| Formula | Symmetry | Functional | Result |
|---|---|---|---|
| hexagonal YbCu5 | No. 191 | r2SCAN meta-GGA | CIE L* 84; CIELAB a* (+ red, − green) 2; CIE 1976 b* coordinate 7; C* 7 |
| intermetallic ThCu2In | No. 194 | r2SCAN meta-GGA | reflectance at 450 nm 52 %; reflectance at 550 nm 54 %; reflectance at 633 nm 63 %; reflectance at 650 nm 64 % |
| AgAu3Zn5 | P63/mcm | r2SCAN meta-GGA | mean Bader atomic volume of silver 16.2 Å³; mean Bader atomic volume of gold 21.3 Å³; mean Bader atomic volume of zinc 12.2 Å³ |
| Ag2(NO3)Cl | Pnma | r2SCAN meta-GGA | mean atoms-in-molecules (AIM) charge on Ag 0.71 e; mean atoms-in-molecules (AIM) charge on N 0.88 e; mean atoms-in-molecules (AIM) charge on Cl -0.58 e; mean atoms-in-molecules (AIM) charge on O -0.57 e |